DFT results

| Crystal | Symmetry | System | Method | Mean shortest interatomic distance from the doping site [Å] | Relative variation of the volume per atom [%] |
|---|---|---|---|---|---|
| SnSiO4 | P2 | N substituting for O (site 5 of 6), 4.17% N | PBEsol | 1.769 | -1.514 |